{"formula": "Na22Sb7S31", "sg": "P2", "case": "(0 1 1) slab", "xc": "r²SCAN", "surface energy γ [J/m^2]": 0.28}
{"formula": "CdTe2", "sg": "Pa-3", "xc": "r2SCAN+rVV10", "B_0 [GPa]": 47}